Within DFT-r2SCAN, recoil-free γ-ray resonance absorption by antimony-121 in orthorhombic Ca1 Ru2 Sb3 (Cmcm) is found to have a mean isomer shift against InSb of -0.07 mm/s.
Within r2SCAN+rVV10, recoil-free γ-ray resonance absorption by antimony-121 in monoclinic Cl1 Mn2 O6 Sb3 (P2/c) is found to have a mean isomer shift against InSb of -2.97 mm/s.
Recoil-free γ-ray resonance absorption by antimony-121 in tetragonal Cd1 Pu1 Sb2 (P4/nmm) was studied in r2SCAN+rVV10, where its mean isomer shift against InSb equals -0.69 mm/s.
Within DFT-r2SCAN, recoil-free γ-ray resonance absorption by antimony-121 in hexagonal Ca1 Cu1 Sb1 (P-6m2) is found to have a mean isomer shift against InSb of 2.09 mm/s.
The 121Sb Mössbauer spectrum of La2PdPt3Sb4 (P-4m2) was studied in DFT-r2SCAN, where its mean isomer shift against InSb equals 0.86 mm/s.
Within r2SCAN+rVV10, recoil-free γ-ray resonance absorption by antimony-121 in tetragonal Ba2 Mg1 Pt3 Sb4 (P-4m2) is found to have a mean isomer shift against InSb of 0.49 mm/s.
Within r2SCAN+rVV10, recoil-free γ-ray resonance absorption by antimony-121 in tetragonal Ba2 Ca1 Pd3 Sb4 (P-4m2) is found to have a mean isomer shift against InSb of 0.20 mm/s.
The 121Sb Mössbauer spectrum of SbI5F6 (P-1) was studied in r2SCAN+rVV10, where its mean isomer shift against InSb equals 9.85 mm/s.
Within DFT-r2SCAN, the 121Sb Mössbauer spectrum of Sr2Rh4BiSb3 (P-4m2) is found to have a mean isomer shift against InSb of 1.45 mm/s.
Within DFT-r2SCAN, the 121Sb Mössbauer spectrum of Hf3TiC2Sb2 (P3m1) is found to have a mean isomer shift against InSb of 0.38 mm/s.
Recoil-free γ-ray resonance absorption by antimony-121 in hexagonal Cu1 Ni1 Sb2 Sr2 (P-6m2) was studied in r2SCAN+rVV10, where its mean isomer shift against InSb equals 1.91 mm/s.
Within r2SCAN+rVV10, recoil-free γ-ray resonance absorption by antimony-121 in orthorhombic Sb5 Si1 Y10 (Pmc2_1) is found to have a mean isomer shift against InSb of 1.79 mm/s.
Within r2SCAN+rVV10, recoil-free γ-ray resonance absorption by antimony-121 in monoclinic Sb2Te3 (diantimony tritelluride) (C2/m) is found to have a mean isomer shift against InSb of -5.57 mm/s.
Within DFT-r2SCAN, recoil-free γ-ray resonance absorption by antimony-121 in triclinic Mn3 O16 Sb2 Ti3 (P1) is found to have a mean isomer shift against InSb of 7.76 mm/s.
Recoil-free γ-ray resonance absorption by antimony-121 in triclinic Ca2 Mn1 O6 Sb1 (P-1) was studied in DFT-r2SCAN, where its mean isomer shift against InSb equals 7.96 mm/s.
Recoil-free γ-ray resonance absorption by antimony-121 in monoclinic Cd6 Eu11 Sb12 (C2/m) was studied in r2SCAN+rVV10, where its mean isomer shift against InSb equals 0.90 mm/s.